At the SCAN level, B3N2As (space group I-4m2, No. 119) (+0.75% uniaxial strain parallel to [110]) shows a strain energy of 0.618 meV/atom and a uniaxial stress (tension positive) of 3.508 GPa.
At the optPBE-vdW level, RbK2NaBr4 (space group P2/m, No. 10) ((001) in-plane biaxial strain of +3%) shows a strain energy of 3.857 meV/atom and an average in-plane stress (tensile positive) of 0.602 GPa.
At the PET-OMAD-S (machine-learned potential) level, InAlMo2O8 (space group P-3m1, No. 164) ((0001) in-plane biaxial strain of -0.5%) shows a strain energy of 0.415 meV/atom and an average in-plane stress (tensile positive) of -0.829 GPa.
According to r²SCAN, TiNiGe (space group Pnma, No. 62) (-1% uniaxial strain parallel to [010]) has a strain energy of 0.801 meV/atom and a uniaxial stress (tension positive) of -1.863 GPa.
According to r²SCAN+D3(BJ), Hf2SnS4TeSe (space group Cm, No. 8) (+2.25% [100]/[010] shear strain) (remark: doubtful) has a strain energy of 1.704 meV/atom.
At the BEEF-vdW level, spinel cadmium aluminate (space group Fd-3m, No. 227) (+1.5% [110]/[001] shear strain) shows a strain energy of 0.782 meV/atom and a τ of 1.532 GPa.
According to MACE-MPA-0 (machine-learned potential), Zr2Al (space group I4/mcm) (+4.5% uniaxial strain along [100], other dimensions held) has a strain energy of 15.10 meV/atom and a uniaxial stress (tension positive) of 5.085 GPa.
According to AM05, Mg2Hg2Se3Te (space group P3m1, No. 156) ((0001) in-plane biaxial strain of +1%) has a strain energy of 1.349 meV/atom and an average in-plane stress (tensile positive) of 0.740 GPa.
According to LDA, Cd2SnGeP4 (space group I-4, No. 82) ((100) in-plane biaxial strain of +2.4%) has a strain energy of 7.587 meV/atom and an average in-plane stress (tensile positive) of 2.227 GPa.
At the LDA level, PbCdBr2I2 (space group C2/m, No. 12) (+2.25% [010]/[001] shear strain) shows a strain energy of 0.657 meV/atom and a τ of 0.279 GPa.
At the r²SCAN level, BaSr2CaSe4 (space group Cmmm) (-1.5% biaxial strain in the (010) plane) shows a strain energy of 5.152 meV/atom and an average in-plane stress (tensile positive) of -1.847 GPa.
According to PBEsol, Mg3Cd3Se5Te (space group P3m1, No. 156) (-2.4% uniaxial strain parallel to [0001]) has a strain energy of 2.427 meV/atom and a uniaxial stress (tension positive) of -1.111 GPa.
At the PBEsol level, CaHfGeO5 (space group C2/c, No. 15) ((001) plane strained biaxially by +3%, remaining dimensions unchanged) shows a strain energy of 18.36 meV/atom and an average in-plane stress (tensile positive) of 6.921 GPa.
According to optB88-vdW, GaAlNP (space group P3m1, No. 156) (uniaxially strained by -2.25% along [11-20], zero transverse strain) has a strain energy of 4.627 meV/atom and a uniaxial stress (tension positive) of -4.290 GPa.
According to PBEsol, BeGeN2 (space group I-42d) (+1.6% biaxial strain in the (001) plane) has a strain energy of 4.668 meV/atom and an average in-plane stress (tensile positive) of 5.199 GPa.
According to PBEsol, ordered Sn0.3Si0.7 (space group I-4m2, No. 119) (+1.5% uniaxial strain parallel to [110]) has a strain energy of 1.425 meV/atom and a uniaxial stress (tension positive) of 1.291 GPa.
According to r²SCAN, SnSiGe2 (space group P3m1) (+1% biaxial strain in the (0001) plane) has a strain energy of 2.288 meV/atom and an average in-plane stress (tensile positive) of 1.539 GPa.
At the PET-MAD-S 1.6 (machine-learned potential) level, Ba2Cu3S5 (space group Cmmm, No. 65) ((001) in-plane biaxial strain of +1%) shows a strain energy of 2.476 meV/atom and an average in-plane stress (tensile positive) of 1.592 GPa.
According to r²SCAN, Ga2S2Te (space group I41md) (+3% uniaxial strain along [100], other dimensions held) has a strain energy of 4.701 meV/atom and a uniaxial stress (tension positive) of 1.894 GPa.
According to SevenNet-l3i5 (machine-learned potential), full-Heusler NbFe2Al (space group Fm-3m, No. 225) ((110) in-plane biaxial strain of +1%) has a strain energy of 2.506 meV/atom and an average in-plane stress (tensile positive) of 3.023 GPa.
At the PBEsol level, B20 ruthenium monosilicide ((111) in-plane biaxial strain of -1%) shows a strain energy of 3.926 meV/atom and an average in-plane stress (tensile positive) of -4.891 GPa.
At the SevenNet-0+D3(BJ) (machine-learned potential) level, Rb2CdF2I2 (space group I4/mmm, No. 139) ((001) in-plane biaxial strain of -1.5%) shows a strain energy of 2.477 meV/atom and an average in-plane stress (tensile positive) of -0.957 GPa.
At the SCAN level, HfAuAl (space group F-43m, No. 216) ((001) in-plane biaxial strain of +1%) shows a strain energy of 2.701 meV/atom and an average in-plane stress (tensile positive) of 2.179 GPa.
According to r²SCAN, RbCdYBr5Cl (space group P1, No. 1) (-1% uniaxial strain parallel to [001]) has a strain energy of 0.081 meV/atom and a uniaxial stress (tension positive) of -0.069 GPa.